Computed values

* Ag2 Ge1 Hg1 S3 Se1 (Cm): HSE06 unit cell dimension a 8.108 Å, unit-cell parameter b 8.000 Å, c-axis length 7.175 Å, mass per unit volume 5.711 g/cm³, avg. NN distance r_NN 2.376 Å, lattice parameter β (conventional cell) 123.9 deg